Calculated properties

- amorphous In-Ga-Zn oxide (In:Ga:Zn = 1:3:6), Zn atom (bonded to 4 O; 3.31 Å from the defect) at interstitial H (charge -1; as H on metal; nearest metals Ga at 1.6 Å, Ga at 2.0 Å, Ga at 2.9 Å, In at 3.0 Å and Zn at 3.3 Å): r²SCAN (remark: not checked against measurements; a learned potential made the glass; usually not the lowest form at this charge; without the cell's charged background, about 0.2 eV higher per unit of positive charge; with the core hole its sign may differ) initial-state zinc 1s core-electron binding energy minus its mean value in the film without defects 0.22 eV, initial-state chemical shift of the Zn 1s XPS binding energy from the same atom's defect-free value -0.10 eV
- wurtzite GaN (P63mc), Li on Ga's site next to Mg on Ga's site, charge -1, spin 1, about Cs symmetry, nucleus: Ga with 4 N at 1.95 Å, 5.99 Å from the atom with the most spin: HSE (remark: the isotropic part lacks core polarization) smallest-magnitude principal value of the ⁶⁹Ga hyperfine tensor -5.16 MHz, ⁶⁹Ga principal hyperfine coupling constant (second largest in magnitude) -5.83 MHz, ⁶⁹Ga principal hyperfine coupling constant (largest in magnitude) -6.02 MHz
- interstitial N near the interface of amorphous HfO2 on amorphous In3GaZn2O8, 0.6 Å into the amorphous In3GaZn2O8 from interface 2, bonded to 2 O at charge +3, bonded to 2 Hf + 1 In + 1 O at charge -1, Fermi level at the VBM of amorphous In3GaZn2O8, against N2 molecules: r²SCAN (remark: one site in one model; includes a wider rearrangement of the stack; not converged with the cell's size; not checked against measurements) formation energy of the defect with charge q = +3 0.77 eV, formation energy of the defect with charge q = +2 1.38 eV, formation energy of the defect with charge q = +1 2.45 eV
- amorphous ternary oxide containing indium and zinc in a mole ratio of 5 to 1, O atom (of a hydroxyl; neighbours In at 2.17 Å (which has 5 O), In at 2.30 Å (5 O), In at 2.36 Å (5 O); H at 0.970 Å; 0.97 Å from the defect) at two interstitial H from a split H2 (charge 0; as one H on metal and a hydroxyl; the metals nearest to either H are In at 1.8 Å, Zn at 2.3 Å, Zn at 2.4 Å, In at 2.8 Å and In at 2.8 Å): LAK ΔSCF on r2SCAN geometries (remark: a learned potential made the glass) O 1s core-level binding energy shift relative to the O average in the defect-free film 2.47 eV
- gas-phase oxidative addition Ru(chd)(CO)2 + HBr → RuH(chd)Br(CO)2, chd: 1,3-cyclohexadiene: ωB97X-D3(BJ) Hirshfeld atomic charge on ruthenium in reactant 1 0.30 e, bond distance d(Br–H) (reactant 2, reacting bond) 1.42 Å, Br–H Mayer bond order in the second reactant (reacting bond) 0.99, Hirshfeld (stockholder) charge of bromine in the second reactant -0.10 e
- amorphous form of Ga2O3, Ga atom (bonded to 6 O; 3.90 Å from the defect) at interstitial H (charge -1; as H on metal; nearest metals Ga at 1.5 Å, Ga at 2.6 Å, Ga at 2.6 Å, Ga at 2.7 Å and Ga at 3.4 Å): HSE06 on r2SCAN geometries (remark: such values missed their lab check; a learned potential made the glass; usually not the lowest form at this charge) ⁷¹Ga C_Q 9.4 MHz
- amorphous ternary oxide containing gallium and zinc in a mole ratio of 5 to 1, O atom (bonded to 3 Ga at 1.86 to 1.95 Å), defect-free, quenched sample 7: HSE06 on r2SCAN geometries (remark: such values missed their lab check; a learned potential made the glass) C_Q(¹⁷O) 6.49 MHz
- AlSb (F-43m) with 6.25% of the Sb atoms replaced by O (1.1×10²¹ cm⁻³), periodic array of neutral dopants, at the undoped r2SCAN+rVV10 lattice, site symmetry 3m, no spin-orbit coupling: TASK on r2SCAN geometries (remark: not checked against measurements) change in energy with doping of the lowest level split from the top of the valence band, for majority spin -0.209 eV, majority-spin VB edge spectral weight in the lowest split component 13 %, doping-induced shift of the second-lowest level of the split valence band edge (majority spin) -0.076 eV, 2nd-lowest E_v sublevel spectral weight (majority spin) 51 %, dopant-induced energy shift of the third-lowest component of the split VBM, majority-spin channel 0.208 eV, percentage spectral weight of the third-lowest split VBM level, majority-spin channel 15 %